Computed values

## BaGe₂ (P4₃32, No. 212)
r²SCAN results
energy of formation: -0.58 eV per atom

## Y₃InSe₅ (P2/m, No. 10)
r²SCAN+rVV10 results
energy of formation: -1.84 eV per atom